DFT results

PBEsol predicts that Sn7Pd5 (#107) has an average DOS within approximately ±0.4 eV of the Fermi level of 0.384 states/eV per atom.